{"compound": "ZnInGaSe4", "space_group": "I-4", "method": "r2SCAN+rVV10", "high-frequency edge of the phonon DOS [cm^-1]": 270, "highest LO phonon frequency at Γ [cm^-1]": 270, "DOS-weighted average phonon frequency ω_av [cm^-1]": 151, "Debye temperature from the mean phonon frequency [K]": 289, "widest phononic band gap [cm^-1]": 17, "zero-point vibrational energy [meV per atom]": 28.0}